First-principles data

compound, symmetry, system, method, RPA-corrected nitrogen vacancy formation energy [eV]
Zr4N5, I4/m, neutral N vacancy, r2SCAN with the RPA's correction, 2.73
ScZr4N5, "I4/m, tetragonal", neutral missing nitrogen atom (v_N), r2SCAN with the RPA's correction, 3.58
CaNbN2, "R-3m, rhombohedral", neutral missing nitrogen atom (v_N), r2SCAN with the RPA's correction, 3.15
Sc5Hf3N8, "R-3m, rhombohedral", neutral missing nitrogen atom (v_N), r2SCAN with the RPA's correction, 4.39